Calculated properties

| Crystal | Space group | Case | Functional | ΔE_sub [eV] |
|---|---|---|---|---|
| NaMgSb | P4/nmm | Te incorporated on the Sb sublattice, 1 in 16 | N12 | -0.3 |